First-principles data

At the r2SCAN+rVV10 level, the band of the O-H stretch of weakly hydrogen-bonded OH bonded to Si (the higher in wavenumber of 2 such; one mode per cell) at the reacting site after the step O-H* + RuCpEt(CO)2 → O-Ru(C5H5)(CO)2* + C2H6 on α-cristobalite SiO2(101) with 4.9 single silanols per nm² (1.6 nm² cell) (remark: the product may have lower forms) shows an average length of the stretching bonds of 0.961 Å, a Cartesian harmonic force constant k coupling the two atoms along their bond of 50.0 eV/Å² and a H-bond contact distance between H and O of 2.29 Å.